Simulation summary

Q: What does DFT (r2SCAN) give for the neutral titanium self-interstitial in NbTi3O8 (Pmm2, orthorhombic) (periodic cell with 24 atoms)?
A: The electronic density of states near the Fermi level (within about 0.4 eV) is 0.615 states/eV per atom.

Q: What does DFT (PBEsol) give for PdAgS4(0 1 0) surface (P2/c, monoclinic) (d_slab = 3.9 Å)?
A: The vacuum work function is 5.18 eV.